DFT results

MACE-MPA-0 (machine-learned potential) gives Ag3In2BiO6 (C2/m) a bulk modulus of 92 GPa. PET-OMAD-S+D3(BJ) (machine-learned potential) predicts that Cu3TaSeS3 (R3m) has a bulk modulus of 47 GPa.